Simulation summary

In₃S₂Sb₃SeTe₆, 2D form
functional: PET-OMAD-S (machine-learned potential)
remark: doubtful: the cell and its end members may not have kept one structure
E_mix (reference: InSbSeTe₂ and InSbSTe₂ sheets of the same type): -0.644 meV/atom